At the r²SCAN+rVV10//rev-vdW-DF2 level, the reaction Ru(C2H5)Cp(CO)2* + H* → RuCp(CO)2* + C2H6* on Ru(0001) precovered with 10.1 H per nm² (1.59 nm² cell) (remark: the same calculation in rev-vdW-DF2 missed its lab check on clean surfaces' barriers; the barrier may be too high, as the path starts above the reactants' lowest state; the search may have missed a lower arrangement of the layer) shows an activation energy relative to the separately adsorbed reactants of 1.21 eV.
At the RPBE//rev-vdW-DF2 level, the reaction CH3OH* + Br* → CH3O* + HBr* on the Mo(111) surface (remark: the top lies below the separated reactants or products) shows an activation energy relative to the separately adsorbed reactants of 1.37 eV.